Simulation summary

## NbO8TaW2 (space group Pm, monoclinic), +3% axial strain in the [001] direction
r²SCAN results
electronic DOS in a window of about ±0.4 eV centered on the Fermi energy: 0.356 states/eV per atom
elastic strain energy: 6.214 meV/atom
σ (uniaxial, tension positive): 6.193 GPa